Calculated properties

hybrid DFT (HSE06) run on amorphous HfO2 on amorphous Al2O3, Al atom (bonded to 3 O at 1.78 to 1.80 Å and 1 Al at 2.70 Å; 1.5 Å from the defect's centre; 5.6 Å into the amorphous Al2O3 from the interface) at an O vacancy (charge 0; 4.2 Å into the amorphous Al2O3 from the interface) in a stack (remark: one small model of the interface) finished: Al IAO charge (ground state) = 0.92 e